DFT results

| Formula | Symmetry | System | Method | Result |
|---|---|---|---|---|
| ZnSiO<sub>3</sub> | C2/m | -1.5% uniaxial strain along [010] | DFT-PBEsol | maximum first-shell bond length around zinc 2.002 Å; mean ε<sub>trans</sub> 0.314 % |
| Mg<sub>2</sub>ZnO<sub>3</sub> | Immm | +3% biaxial strain in the (001) plane | DFT-PBEsol | maximum first-shell bond length around zinc 2.178 Å; strain perpendicular to the (001) plane -1.560 % |
| ZnGeN<sub>2</sub> | Ima2 | - | DFT-r2SCAN | maximum first-shell bond length around zinc 2.046 Å |